Simulation summary

Formula  Symmetry  Functional  Energy gain on self-trapping of an excess electron [eV]  Electron polaron level below the CBM [eV]
α-vanadium pentoxide  Pmmn  r²SCAN+rVV10  0.14  0.49